First-principles data

formula & symmetry & system & method & ⟨dNN⟩ [Å] & slab thickness d between the centres of the outermost atoms [Å] & shortest interatomic distance [Å] \\
\hline
Cu2O(100) slab & Cmcm & 7.4-Å-thick slab & DFT (r2SCAN) & 1.838 & 6.624 & 1.826 \\